Computed values

[ωB97M-V//ωB97X-D3(BJ)] gaseous Si(CH2tBu)(OMe)2, name: dimethoxo(neopentyl)silicon (remark: not checked against measurements): adiabatic ionization energy (AIE) = 5.50 eV
[scalar-relativistic CCSD(T)] free pair of neutral krypton and xenon atoms, spin-polarized (unrestricted), lowest state found (remark: unlike r2SCAN's): N↑ − N↓ at 1.3 Å separation = 0.00